Q: What does PBE give for a neutral vacant O site (VO) (4-fold site) in sodium ferrate (Na2FeO4) (space group Cmcm) (28-atom simulation cell, with respect to the elemental phases)?
A: The defect formation enthalpy ΔH_f is 1.53 eV.

Q: What does PET-OMat-S (machine-learned potential) give for a neutral C-on-Co antisite in CoC2N2S2 (space group C2/m) (28-atom cell, from the pure elements) (remark: doubtful: it includes the strain energy of another functional's geometry)?
A: The defect formation enthalpy ΔH_f is 4.73 eV.